monoclinic LuBi3O4Se2 (space group Cm) was studied in HSE06+D3, where its volume equals 17 Å³/atom.
monoclinic Ca2Pd2In (space group C2/c) was studied in r2SCAN, where its volume equals 23 Å³/atom.